Relaxed structures from a DFT study of Al on Ga's site at the Ga core of the 30° Shockley partial in GaAs (F-43m)

They can include metastable forms and reference structures, such as a clean host or a free molecule. Learned potentials proposed many of the starting structures, and made any amorphous part.

The defect in the dipole's cell (AlAs288Ga287, charge +1, net moment 1 μB), relaxed in r2SCAN:
576
Lattice="21.4436 -19.6645 0.9696 20.3312 19.6645 -0.8532 0 0 16.0337" pbc="T T T"
As 12.494 9.404 -0.357
Ga 28.721 10.225 -0.285
As 17.196 6.132 -0.182
Ga 26.452 6.942 -0.197
As 19.488 9.395 -0.164
As 26.425 9.391 -0.207
Ga 14.828 10.214 -0.236
Ga 21.804 10.208 -0.157
As 14.853 12.677 -0.212
Ga 24.114 13.478 -0.151
As 21.911 2.851 -0.066
Ga 17.262 3.681 -0.115
Ga 24.212 3.672 -0.088
As 24.149 6.123 -0.147
Ga 19.515 6.942 -0.149
As 21.805 12.662 -0.125
Ga 17.185 13.489 -0.139
As 17.247 15.946 -0.058
As 24.136 15.931 -0.078
Ga 19.579 16.779 -0.028
As 12.971 -0.457 0.143
Ga 15.217 0.413 0.056
Ga 22.026 0.399 0.054
Ga 12.989 -2.918 0.288
Ga 26.856 -2.865 0.25
As 29.292 -6.943 0.407
As 31.641 -3.596 0.41
Ga 10.73 -6.304 0.469
Ga 31.62 -6.081 0.501
As 10.758 -3.896 0.476
As 8.392 -7.007 0.595
Ga 6.1 -2.902 0.718
Ga 33.996 -2.807 0.854
As 6.139 -0.428 0.857
Ga 3.901 0.442 0.962
As 41.208 -0.421 1.086
Ga 38.916 0.416 1.139
As 4.22 2.884 1.201
As 34.14 -0.359 1.251
Ga 6.582 3.685 1.266
As 6.637 6.142 1.369
Ga 34.486 3.761 1.502
As 34.527 6.198 1.534
Ga 8.982 6.926 1.559
Ga 11.327 10.248 1.62
As 11.428 2.808 1.684
As 32.19 2.996 1.683
As 13.69 6.129 1.723
Ga 29.905 6.999 1.678
As 29.892 9.436 1.695
As 9.582 -0.622 1.764
Ga 13.744 3.673 1.799
As 27.62 6.138 1.797
Ga 16.017 6.945 1.806
As 16 9.402 1.782
As 22.96 9.39 1.844
Ga 18.325 10.214 1.836
Ga 25.269 10.203 1.807
As 25.262 12.654 1.835
As 18.434 2.856 1.914
As 25.379 2.855 1.92
Ga 20.745 3.671 1.926
Ga 27.67 3.685 1.867
As 20.679 6.123 1.865
Ga 22.99 6.937 1.858
As 18.338 12.671 1.869
Ga 20.658 13.488 1.889
As 30.04 -0.413 1.982
Ga 25.513 0.403 2.028
As 20.707 15.944 1.969
Ga 23.024 16.775 1.953
As 16.282 -0.416 2.117
As 23.217 -0.422 2.058
Ga 11.766 0.394 2.076
Ga 18.58 0.408 2.075
As 18.726 -16.787 2.199
Ga 21.041 -15.956 2.169
As 21.106 -13.502 2.248
As 21.043 -3.686 2.194
Ga 16.411 -2.868 2.219
Ga 23.354 -2.873 2.199
Ga 16.501 -12.663 2.309
Ga 23.427 -12.685 2.26
As 16.503 -10.216 2.333
As 23.449 -10.229 2.29
Ga 18.813 -9.403 2.29
Ga 25.774 -9.418 2.335
As 18.79 -6.952 2.274
As 25.766 -6.96 2.31
Ga 21.102 -6.138 2.26
As 14.118 -3.704 2.307
As 28.049 -3.684 2.294
Ga 30.367 -2.83 2.333
Ga 14.157 -6.157 2.351
Ga 28.091 -6.142 2.384
Ga 9.556 -3.01 2.407
Ga 32.165 0.656 2.383
As 30.449 -10.262 2.487
Ga 11.877 -9.438 2.466
As 11.863 -6.997 2.494
As 32.792 -6.939 2.54
Ga 7.234 -6.202 2.615
As 7.251 -3.757 2.668
Ga 7.492 0.413 2.745
Ga 35.133 -6.153 2.751
As 35.189 -3.693 2.831
Ga 37.545 -2.889 2.927
As 2.826 -0.424 2.968
Ga 0.542 0.422 3.023
As 37.783 -0.434 3.131
Ga 35.503 0.374 3.216
As 7.796 2.826 3.259
As 35.616 2.861 3.45
Ga 10.17 3.584 3.609
As 10.164 6.069 3.595
Ga 33.379 6.998 3.559
Ga 31.08 3.852 3.697
As 31.052 6.264 3.683
Ga 12.492 6.928 3.701
As 12.494 9.403 3.651
Ga 28.736 10.223 3.721
As 14.928 2.853 3.847
As 17.189 6.125 3.827
Ga 26.462 6.951 3.807
As 19.488 9.395 3.843
As 26.432 9.4 3.8
Ga 14.826 10.217 3.774
As 14.846 12.681 3.799
As 21.919 2.853 3.941
As 28.842 2.862 3.853
Ga 17.253 3.671 3.897
Ga 24.219 3.672 3.918
As 24.159 6.125 3.86
Ga 19.511 6.939 3.86
Ga 21.805 10.211 3.851
As 21.815 12.668 3.881
Ga 17.178 13.487 3.876
Ga 24.129 13.488 3.855
As 24.179 15.947 3.926
Ga 28.91 0.384 4.005
As 17.233 15.944 3.963
Ga 19.562 16.775 3.987
As 19.773 -0.417 4.072
As 26.63 -0.424 4.073
Ga 15.059 0.409 4.089
Ga 22.067 0.403 4.056
As 22.182 -16.782 4.166
Ga 17.579 -15.958 4.222
Ga 24.513 -15.953 4.18
As 17.58 -3.689 4.22
As 24.53 -3.694 4.226
Ga 19.881 -2.868 4.19
As 12.734 -0.436 4.198
As 17.641 -13.501 4.294
As 24.584 -13.498 4.267
Ga 19.952 -12.681 4.261
Ga 26.917 -12.687 4.332
As 19.966 -10.225 4.291
Ga 15.352 -9.408 4.349
Ga 22.283 -9.411 4.29
As 15.329 -6.961 4.34
As 22.266 -6.956 4.273
Ga 17.633 -6.14 4.28
Ga 24.586 -6.148 4.299
Ga 12.941 -2.885 4.3
Ga 26.846 -2.87 4.262
As 13.051 -10.235 4.437
As 26.95 -10.226 4.353
As 29.298 -6.938 4.413
As 31.658 -3.587 4.406
Ga 29.284 -9.412 4.463
Ga 10.671 -6.141 4.486
Ga 31.627 -6.073 4.504
As 10.638 -3.662 4.499
As 8.384 -6.994 4.604
Ga 6.168 -2.903 4.72
Ga 34.039 -2.85 4.841
As 6.411 -0.439 4.815
Ga 4.085 0.416 4.933
Ga 32.254 0.652 4.871
As 41.153 -0.425 5.119
As 34.38 -0.431 5.248
Ga 38.87 0.419 5.184
As 4.247 2.873 5.198
Ga 6.597 3.675 5.259
As 6.647 6.137 5.366
Ga 34.514 3.764 5.473
As 34.538 6.201 5.539
As 32.235 2.976 5.641
Ga 8.987 6.926 5.559
Ga 11.327 10.25 5.627
As 11.386 2.784 5.714
As 13.677 6.112 5.735
Ga 29.903 7.007 5.712
As 29.891 9.442 5.717
Ga 13.723 3.648 5.817
Ga 27.67 3.688 5.836
As 27.618 6.141 5.806
Ga 16.009 6.934 5.814
As 15.997 9.393 5.788
Ga 18.323 10.207 5.843
Ga 25.267 10.199 5.815
As 25.256 12.648 5.848
As 18.439 2.857 5.919
As 25.379 2.856 5.931
Ga 20.748 3.672 5.932
As 20.681 6.124 5.871
Ga 22.991 6.937 5.861
As 22.959 9.388 5.851
As 18.341 12.664 5.874
Ga 20.662 13.486 5.893
Ga 23.032 16.781 5.948
As 30.252 -0.353 5.971
Ga 18.595 0.408 6.046
As 20.716 15.943 5.968
As 16.305 -0.421 6.063
As 23.207 -0.422 6.09
Ga 25.499 0.404 6.068
As 18.717 -16.784 6.211
Ga 21.035 -15.953 6.181
As 21.043 -3.685 6.21
Ga 16.412 -2.872 6.212
Ga 23.355 -2.873 6.212
As 21.103 -13.498 6.257
Ga 16.509 -12.66 6.313
Ga 23.424 -12.676 6.27
As 16.507 -10.212 6.346
As 23.451 -10.221 6.298
Ga 18.816 -9.401 6.301
Ga 25.778 -9.409 6.345
As 18.79 -6.95 6.289
As 25.776 -6.95 6.318
Ga 14.162 -6.16 6.345
Ga 21.102 -6.138 6.272
As 14.12 -3.708 6.285
As 28.075 -3.664 6.296
Ga 30.397 -2.79 6.324
Ga 11.626 0.383 6.272
Ga 11.877 -9.439 6.44
As 11.866 -7 6.436
Ga 28.104 -6.127 6.388
As 30.451 -10.262 6.492
As 32.79 -6.936 6.548
Ga 7.227 -6.214 6.633
Ga 9.523 -3.009 6.624
As 7.225 -3.774 6.713
Ga 35.13 -6.155 6.77
As 35.179 -3.693 6.862
Ga 37.53 -2.881 6.948
As 2.868 -0.417 6.91
Ga 7.349 0.433 6.945
Ga 0.579 0.423 6.984
As 37.719 -0.42 7.187
As 9.515 -0.615 7.253
Ga 35.438 0.459 7.282
As 7.758 2.852 7.287
As 35.608 2.91 7.466
Ga 10.148 3.601 7.631
As 10.154 6.08 7.606
Ga 33.377 7.004 7.561
Ga 31.084 3.736 7.667
As 31.076 6.186 7.684
Ga 12.488 6.93 7.709
As 12.494 9.403 7.657
Ga 28.722 10.225 7.731
As 17.195 6.133 7.834
Ga 26.453 6.941 7.815
As 26.425 9.39 7.809
Ga 14.829 10.21 7.781
As 14.856 12.672 7.805
Ga 29.027 0.453 7.94
As 14.948 2.851 7.854
As 28.819 2.89 7.854
Ga 17.261 3.682 7.901
Ga 24.214 3.673 7.925
As 24.15 6.124 7.869
Ga 19.514 6.942 7.867
As 19.488 9.395 7.852
Ga 21.803 10.208 7.859
As 21.804 12.662 7.892
Ga 17.187 13.485 7.88
Ga 24.114 13.478 7.865
As 24.136 15.932 7.938
As 21.913 2.852 7.95
As 17.252 15.942 7.962
Ga 19.584 16.777 7.991
As 19.727 -0.415 8.087
As 26.727 -0.411 8.062
Ga 15.215 0.413 8.072
Ga 22.028 0.4 8.07
As 22.193 -16.783 8.166
Ga 17.59 -15.95 8.237
Ga 24.523 -15.955 8.179
As 17.563 -3.684 8.23
As 24.547 -3.683 8.234
Ga 19.868 -2.866 8.198
As 12.97 -0.457 8.159
As 17.644 -13.495 8.304
As 24.588 -13.5 8.267
Ga 19.956 -12.677 8.271
Ga 26.923 -12.697 8.334
As 19.972 -10.222 8.3
Ga 22.288 -9.407 8.3
As 22.275 -6.952 8.281
Ga 17.622 -6.137 8.29
Ga 24.595 -6.139 8.306
Ga 12.988 -2.917 8.304
Ga 26.867 -2.863 8.263
As 13.03 -10.214 8.445
As 26.951 -10.233 8.359
Ga 15.341 -9.406 8.358
As 15.314 -6.956 8.351
As 29.294 -6.941 8.422
As 31.639 -3.593 8.417
Ga 29.284 -9.417 8.47
Ga 10.73 -6.304 8.486
Ga 31.622 -6.081 8.515
As 10.758 -3.896 8.492
As 8.392 -7.007 8.612
Ga 6.1 -2.901 8.735
Ga 33.997 -2.844 8.86
As 6.139 -0.427 8.874
Ga 3.901 0.443 8.98
As 41.223 -0.424 9.11
Ga 38.938 0.416 9.167
As 4.22 2.884 9.218
As 34.209 -0.388 9.252
Ga 6.582 3.685 9.283
As 6.636 6.142 9.386
Ga 34.521 3.771 9.509
As 34.534 6.205 9.547
Ga 8.982 6.925 9.575
Ga 11.328 10.244 9.636
As 11.427 2.808 9.7
As 32.211 3.033 9.711
As 13.689 6.129 9.739
Ga 29.905 7.001 9.691
As 29.892 9.438 9.712
As 9.582 -0.622 9.779
Ga 13.743 3.673 9.816
As 27.619 6.142 9.812
Ga 16.017 6.944 9.823
As 16 9.401 9.8
Ga 25.268 10.204 9.822
As 18.433 2.857 9.93
As 25.378 2.856 9.934
Ga 20.743 3.672 9.941
Ga 27.665 3.691 9.869
As 20.678 6.124 9.881
Ga 22.989 6.938 9.872
As 22.96 9.39 9.86
Ga 18.325 10.212 9.854
As 18.339 12.668 9.887
As 25.262 12.654 9.851
Ga 20.66 13.486 9.907
As 30.072 -0.414 10.048
Ga 25.521 0.406 10.04
As 20.71 15.942 9.988
Ga 23.026 16.774 9.972
As 16.279 -0.415 10.132
As 23.223 -0.42 10.073
Ga 11.766 0.395 10.092
Ga 18.577 0.409 10.09
As 18.735 -16.786 10.216
Ga 21.049 -15.954 10.187
As 21.046 -3.684 10.211
Ga 16.41 -2.867 10.235
Ga 23.358 -2.871 10.215
Ga 32.216 0.668 10.192
As 21.109 -13.5 10.265
Ga 16.509 -12.66 10.323
Ga 23.43 -12.683 10.277
As 16.506 -10.213 10.349
As 23.452 -10.226 10.306
Ga 18.816 -9.401 10.306
As 25.77 -6.957 10.327
As 18.792 -6.95 10.291
Ga 21.104 -6.137 10.276
As 14.118 -3.703 10.324
As 28.059 -3.679 10.311
Ga 25.777 -9.415 10.351
Ga 14.157 -6.156 10.368
Ga 28.096 -6.141 10.399
Ga 9.556 -3.01 10.424
Ga 30.388 -2.852 10.362
As 30.448 -10.263 10.503
Ga 11.877 -9.437 10.482
As 11.862 -6.996 10.511
As 32.792 -6.943 10.554
Ga 7.233 -6.2 10.631
As 7.25 -3.757 10.685
Ga 35.135 -6.165 10.768
As 35.192 -3.703 10.846
Ga 7.493 0.413 10.761
Ga 37.548 -2.895 10.944
As 2.832 -0.425 10.989
Ga 0.549 0.421 11.047
As 37.785 -0.438 11.151
Ga 35.519 0.401 11.22
As 7.796 2.826 11.276
As 35.63 2.873 11.467
Ga 10.17 3.584 11.626
As 10.164 6.069 11.612
Ga 33.383 6.996 11.575
Ga 31.051 3.858 11.711
As 31.052 6.268 11.699
Ga 12.493 6.926 11.718
As 12.494 9.401 11.668
Ga 28.735 10.227 11.736
As 17.189 6.125 11.844
Ga 26.458 6.953 11.822
As 26.431 9.402 11.816
Ga 14.826 10.215 11.792
As 14.846 12.68 11.819
As 14.927 2.853 11.864
As 28.82 2.878 11.871
Ga 17.253 3.671 11.914
Ga 24.213 3.675 11.932
As 24.156 6.127 11.875
Ga 19.51 6.939 11.877
As 19.489 9.394 11.86
Ga 21.806 10.21 11.868
As 21.816 12.667 11.899
Ga 17.179 13.485 11.893
Ga 24.13 13.487 11.873
As 24.181 15.946 11.944
Ga 28.896 0.414 12.034
As 21.915 2.853 11.955
As 17.234 15.943 11.982
Ga 19.564 16.774 12.005
As 19.768 -0.418 12.085
As 26.629 -0.425 12.089
Ga 15.058 0.409 12.106
Ga 22.061 0.403 12.066
As 22.185 -16.782 12.185
Ga 17.6 -15.955 12.24
Ga 24.515 -15.953 12.199
As 17.579 -3.689 12.236
As 24.533 -3.692 12.243
Ga 19.88 -2.869 12.205
As 12.733 -0.436 12.215
As 17.644 -13.499 12.311
As 24.584 -13.498 12.284
Ga 19.956 -12.679 12.278
Ga 26.916 -12.689 12.349
As 19.968 -10.224 12.308
Ga 22.285 -9.409 12.307
As 22.268 -6.955 12.29
Ga 17.633 -6.141 12.297
Ga 24.588 -6.147 12.316
Ga 12.941 -2.884 12.316
Ga 26.851 -2.873 12.28
As 26.949 -10.227 12.37
Ga 15.352 -9.408 12.366
As 15.329 -6.962 12.357
As 29.294 -6.943 12.431
As 31.651 -3.611 12.433
As 13.05 -10.236 12.453
Ga 29.283 -9.417 12.48
Ga 10.671 -6.14 12.503
Ga 31.626 -6.097 12.526
As 10.637 -3.662 12.516
As 8.384 -6.992 12.62
Ga 6.169 -2.903 12.737
Ga 34.023 -2.883 12.847
As 6.415 -0.439 12.833
Ga 4.089 0.416 12.952
As 41.149 -0.425 13.137
Ga 32.207 0.658 13.069
As 34.348 -0.444 13.215
Ga 38.865 0.419 13.206
As 4.249 2.872 13.217
Ga 6.597 3.675 13.277
As 6.647 6.136 13.383
Ga 34.527 3.763 13.496
As 34.535 6.199 13.558
Ga 8.987 6.925 13.577
Ga 11.328 10.246 13.646
As 11.386 2.784 13.732
As 32.222 3.007 13.655
Ga 29.898 7.011 13.731
As 29.889 9.445 13.731
Ga 13.724 3.648 13.834
As 13.677 6.111 13.753
As 27.612 6.147 13.822
Ga 16.009 6.934 13.832
As 15.997 9.393 13.807
Ga 25.267 10.199 13.832
As 18.439 2.857 13.936
As 25.367 2.856 13.944
Ga 20.747 3.672 13.949
Ga 27.652 3.697 13.865
As 20.68 6.123 13.888
Ga 22.991 6.936 13.879
As 22.959 9.388 13.868
Ga 18.324 10.207 13.861
As 25.256 12.648 13.865
As 18.342 12.664 13.891
Ga 20.662 13.486 13.91
As 30.195 -0.377 14.003
As 20.716 15.942 13.986
Ga 23.033 16.78 13.965
As 16.304 -0.421 14.079
As 23.192 -0.424 14.099
Ga 18.595 0.408 14.062
Ga 25.478 0.404 14.078
As 18.719 -16.785 14.234
Ga 21.038 -15.953 14.2
As 21.041 -3.687 14.225
Ga 16.412 -2.873 14.228
Ga 23.351 -2.874 14.227
As 21.103 -13.498 14.275
Ga 16.509 -12.661 14.332
Ga 23.424 -12.677 14.287
As 23.45 -10.221 14.315
Ga 18.814 -9.403 14.318
As 18.788 -6.951 14.305
As 25.774 -6.952 14.336
Ga 21.1 -6.14 14.288
As 14.12 -3.709 14.302
As 28.07 -3.668 14.318
Ga 11.627 0.383 14.289
As 16.504 -10.214 14.362
Ga 25.777 -9.411 14.362
Ga 14.162 -6.16 14.362
Ga 28.102 -6.132 14.409
Ga 30.399 -2.822 14.36
As 30.45 -10.264 14.51
Ga 11.876 -9.44 14.457
As 11.865 -7.001 14.452
As 32.79 -6.942 14.57
Ga 9.524 -3.009 14.641
Ga 7.227 -6.213 14.65
As 7.225 -3.774 14.731
Ga 35.127 -6.15 14.787
As 35.169 -3.685 14.882
As 2.867 -0.417 14.927
Ga 37.524 -2.878 14.96
Ga 0.578 0.422 15.001
Ga 7.351 0.434 14.963
As 37.671 -0.412 15.188
As 9.517 -0.615 15.272
Al 35.374 0.454 15.321
As 7.759 2.852 15.304
As 35.598 2.903 15.497
Ga 10.149 3.601 15.649
As 10.155 6.08 15.624
Ga 33.372 7 15.584
Ga 31.066 3.738 15.717
As 31.069 6.186 15.696
Ga 12.489 6.93 15.727
As 14.949 2.851 15.871
As 28.802 2.889 15.87
Ga 28.974 0.449 15.981
As 19.725 -0.417 16.103
As 26.687 -0.415 16.067
As 22.193 -16.784 16.185
Ga 24.523 -15.956 16.197
As 17.562 -3.685 16.246
As 24.539 -3.688 16.25
Ga 19.867 -2.867 16.215
Ga 17.58 -15.95 16.256
As 17.639 -13.496 16.323
As 24.588 -13.501 16.284
Ga 19.952 -12.679 16.289
As 19.969 -10.224 16.317
Ga 22.286 -9.409 16.317
As 22.271 -6.955 16.298
Ga 17.62 -6.138 16.307
Ga 24.591 -6.143 16.324
Ga 26.922 -12.698 16.351
As 26.951 -10.234 16.376
Ga 15.339 -9.408 16.376
As 15.313 -6.958 16.368
As 13.029 -10.217 16.461
Ga 29.283 -9.418 16.487
